First-principles data

Formula; System; Functional; Remark; Binding energy (positive if bound) relative to interstitial F 4.7 Å into the amorphous SiO2 (Fermi level at the VBM of amorphous Al2O3) [eV]; Binding energy (positive if bound) relative to interstitial F 4.7 Å into the amorphous SiO2 (Fermi level at mid-gap of amorphous Al2O3) [eV]
O vacancy with added F near the amorphous Al2O3/amorphous SiO2 interface; in the amorphous Al2O3, 1.2 Å away from interface 2; r²SCAN; "one site in one model; a lower structure may be missing; not checked against measurements"; 2.94; 2.94